Simulation summary

r2SCAN run on amorphous mixed oxide of indium, gallium and zinc in the atomic proportions 5:1:6, Zn atom (bonded to 4 O; 3.49 Å from the defect) at an O vacancy holding one H (charge +1; as H on metal; the missing O was bonded to 3 In; nearest metals In at 2.1 Å, In at 2.3 Å, In at 2.6 Å, In at 2.9 Å and In at 3.3 Å) (remark: such values missed their lab check; a learned potential made the glass) finished: C_Q (e²qQ/h) of ⁶⁷Zn = -12.4 MHz, electric-field-gradient (EFG) asymmetry η = 0.37
r2SCAN run on In-Zn-O in the amorphous phase (In:Zn at. ratio 1:3), O atom (bonded to 2 In and 2 Zn; 2.80 Å from the defect) at an O vacancy (charge +2; the missing O was bonded to 1 In and 4 Zn; nearest metals Zn at 2.0 Å, Zn at 2.0 Å, In at 2.3 Å, Zn at 2.8 Å and Zn at 2.9 Å) (remark: not checked against measurements; a learned potential made the glass; without the cell's charged background, about 0.2 eV higher per unit of positive charge; with the core hole its sign may differ) finished: initial-state O 1s binding energy relative to the average for oxygen in the defect-free film = 0.49 eV, initial-state ΔBE(O 1s) vs. the same atom without the defect = 0.03 eV
PBEsol run on Rh [Fm-3m, #225], A-step kink (close-packed edge, square microfacet) on (111) terraces, non-reconstructed (9 7 13) vicinal slab, 6.7 Å kink separation, 8.9 Å terrace width, mean for 9-coordinate rhodium atoms counting bonds up to 3.20 Å finished: atomic shift from the bulk-truncated position perpendicular to the vicinal plane (positive toward the vacuum) = -0.06 angstrom, average change from bulk in the lengths of bonds to neighboring atoms = -0.9 %, εd − EF (occupied states only) = -2.61 eV
r²SCAN with HSE06 band edges run on hexagonal La2O3 [P-3m1], Cl on O's site, on the 1a site with 6 La + 6 O neighbours at a mean 2.94 Å, in the growth that favours it most, with chemical potentials relative to the elements of -4.38 eV for Cl and -6.12 eV for O (remark: a lower state may be missing; not checked against measurements) finished: E_f(q = +1, EF = E_VBM) = -3.11 eV, defect formation energy with EF halfway between the VBM and CBM = -0.47 eV
r²SCAN+rVV10//rev-vdW-DF2 run on IrBr3 [C2/m, #12] (remark: not checked against measurements; has imaginary modes) finished: harmonic formation enthalpy at 298 K relative to solid Ir and gaseous Br2 at 1 bar = -0.605 eV atom⁻¹
PBEsol run on perovskite compound BaTiO3, (110) film clamped to the lattice of SrRuO3, space group Amm2, pseudocubic axes a ≤ b (remark: not checked against measurements; the cell is polar, so this may be a frozen ferroelectric's response) finished: ionic polarization P_ion (nominal charges) = 20.4 μC/cm2
HSE06 on r²SCAN geometries run on InGaZnO4 in the amorphous state, H atom (of a hydroxyl; nearest O at 0.977 and 1.94 Å; its O has Zn at 2.03 Å (which has 4 O), In at 2.19 Å (5 O), Zn at 2.42 Å (5 O)) at interstitial H (charge +1; as a hydroxyl; nearest metals Ga at 2.3 Å, Zn at 2.5 Å, Zn at 2.5 Å, In at 2.6 Å and Zn at 2.7 Å) (remark: such values missed their lab check, which had only other elements; a learned potential made the glass) finished: nuclear quadrupole coupling constant C_Q of ²H = 0.256 MHz, electric-field-gradient (EFG) asymmetry η = 0.06
PBEsol on HSE06 geometries run on baddeleyite (ZrO2), Zr monovacancy (VZr), charge -1, spin 1/2, about C1 symmetry, nucleus: Zr with 7 O at 2.03 to 2.29 Å, 3.13 Å from the atom with the most spin (remark: the state is in doubt; the isotropic part lacks core polarization) finished: ⁹¹Zr anisotropic hyperfine coupling constant b (A∥ = a + 2b) = -0.68 MHz